{"compound": "Pt2NiCuAl6", "space_group": "P3m1", "method": "MACE-MPA-0 (machine-learned potential)", "remark": "without LO-TO splitting", "maximum zone-center phonon frequency (no LO-TO splitting) [cm⁻¹]": 374}